Calculated properties

formula & symmetry & system & functional & remark & E_surf [J/m^2] & experiment \\
\hline
B1 GaP (311) surface & - & - & r2SCAN & perhaps lowered by a distortion & 0.2 & GaP (F-43m): surface energy 1.5 J/m² (single crystal, (110) face, indentation bend fracture) \\
ZrNi15Sn4 & P4/mmm & (001) surface, no spin & r2SCAN & - & 2.0 & - \\
ScInS3 (311) surface & Fddd & - & r2SCAN & - & 0.5 & - \\
HoVB4 (041) surface & Pbam & - & r2SCAN & - & 2.6 & - \\
Zr2Mn12GaSn11 (10-12) surface & P-6m2 & - & r2SCAN & - & 1.0 & - \\
ScFe3B2 (20-21) surface & P6/mmm & - & r2SCAN & - & 2.6 & - \\
YMnAl (101) surface & Imma & - & r2SCAN & - & 1.5 & - \\
scheelite SrWO4 & I41/a & (001) surface & r2SCAN & - & 0.5 & - \\
double perovskite Sr2CuTeO6 (101) surface & - & - & r2SCAN & - & 1.0 & - \\
La3Mn4Sn4 (013) surface & Immm & - & r2SCAN & - & 1.0 & - \\
Ta6AlSb (211) surface & Pm-3 & - & PBEsol & - & 2.2 & - \\
monoclinic Gd2MoO6 (241) surface & - & - & r2SCAN & - & 1.0 & - \\
Mn3Al5 (104) surface & P4/mmm & - & r2SCAN & - & 1.3 & - \\
MoP (20-21) surface & P-6m2 & - & r2SCAN & - & 2.3 & - \\
Heusler Co2NbAl (331) surface & Fm-3m & - & r2SCAN & - & 2.9 & - \\
Fe3Co (210) surface & P4/mmm & - & r2SCAN & - & 2.8 & - \\